{"formula": "ZrO2(-111) (monoclinic, hydroxylated, bridging OH at 4.5 nm⁻²)", "case": "C atom (bonded to 2 H, O and C; one of 3 alike) of intact adsorbed (3-aminopropyl)triethoxysilane, 0.75 nm⁻² coverage", "xc": "r2SCAN+rVV10", "remark": "a bond of the surface opens", "shortest C–H bond length [Å]": 1.09, "maximum C–H bond length [Å]": 1.10, "d(C–O) [Å]": 1.43, "bond length d(C-C) [Å]": 1.51, "Δz above the uppermost heavy atom of the adsorbate-free surface [Å]": 2.5}
{"formula": "clean amorphous Al2O3", "case": "C atom (in CH3; bonded to 3 H, and to Al of the surface) of reacted SiMe3(NMe2) (split into C4H12NSi (on Al and O) and CH3 (on Al)), 0.90 nm⁻² coverage", "xc": "r2SCAN+rVV10", "remark": "one small patch, and a learned potential made the glass; other products may be lower", "shortest C–H bond length [Å]": 1.09, "maximum C–H bond length [Å]": 1.10, "C–Al bond length to the surface [Å]": 1.97, "Δz above the uppermost heavy atom of the adsorbate-free surface [Å]": 1.6}
{"formula": "clean Cu(111)", "case": "C atom (in CH3N; bonded to 3 H and N) of the adsorbed product of the step NMe2* → NMe* + CH3* (earlier: NMe2 is adsorbed alone), 1.14 nm⁻² coverage", "xc": "r2SCAN+rVV10", "remark": "the product may have lower forms", "shortest C–H bond length [Å]": 1.09, "maximum C–H bond length [Å]": 1.10, "d(C–N) [Å]": 1.45, "Δz above the uppermost heavy atom of the adsorbate-free surface [Å]": 2.7}
{"formula": "AlN(10-10), with one NH2 on each top Al and one H on each top N", "case": "C atom (in CH6AlN2; bonded to 3 H and Al) of the adsorbed product of the step N-AlMe2* + N2H4 → N-AlMe(NHNH2)* + CH4 (earlier: AlMe3 monomer binds at N-H and loses Me as CH4), coverage 1.08 per nm²", "xc": "r2SCAN+rVV10", "remark": "the product may have lower forms", "shortest C–H bond length [Å]": 1.09, "maximum C–H bond length [Å]": 1.10, "d(C–Al) [Å]": 1.99, "Δz above the uppermost heavy atom of the adsorbate-free surface [Å]": 1.4}